Relaxed structures from a DFT study of the aqueous cleavage of the Si-O bond of SiF3-OSiH3 (a cluster model of SiO2) by H2SO4; 3 further explicit waters, its parts already together

They can include metastable forms and fragments. Learned potentials proposed many of the starting structures.

An intermediate (3 F, 11 H, 8 O, 1 S and 2 Si atoms, singlet), relaxed in B3LYP-D4 in a continuum of water:
25
pbc="F F F"
F -1.836 2.05 0.243
Si -1.482 0.463 0.599
F -1.795 0.628 2.211
F -2.988 -0.094 0.213
O 0.262 0.996 0.845
Si 0.806 2.612 1.022
O -1.576 -2.475 -1.068
S -0.836 -2.597 0.318
O -1.62 -3.508 1.095
O -0.848 -1.205 0.906
O 0.542 -2.968 0.082
O 2.116 -0.687 0.418
O 1.342 0.409 -2.02
O -1.023 0.18 -1.215
H 0.04 3.236 2.113
H 2.231 2.452 1.374
H 0.652 3.329 -0.256
H -1.369 -1.604 -1.494
H 1.006 0.279 0.768
H 2.888 -0.701 1.006
H 1.762 -1.602 0.385
H 1.489 -0.117 -2.822
H 1.878 -0.015 -1.316
H -0.032 0.3 -1.562
H -1.61 0.639 -1.843

An intermediate (3 F, 11 H, 8 O, 1 S and 2 Si atoms, singlet), relaxed in B3LYP-D4 in a continuum of water:
25
pbc="F F F"
F 2.156 2.146 0.782
Si 1.96 0.55 0.581
F 3.595 0.344 0.277
F 2.047 -0.393 1.896
O 1.51 -0.065 -0.885
Si 2.436 -0.595 -2.176
O -1.924 1.59 1.723
S -0.661 1.003 2.162
O -0.937 -0.411 2.716
O 0.161 0.791 0.907
O 0.042 1.729 3.18
O -1.173 -0.655 -1.327
O -2.668 1.258 -0.757
O -1.837 -1.989 0.998
H 3.252 -1.763 -1.782
H 1.457 -0.989 -3.214
H 3.295 0.5 -2.677
H -2.415 1.445 0.206
H -1.321 -1.086 1.987
H -0.228 -0.401 -1.182
H -1.234 -1.037 -2.218
H -2.044 0.465 -1.083
H -2.46 2.054 -1.28
H -1.615 -1.643 0.1
H -1.393 -2.849 1.067
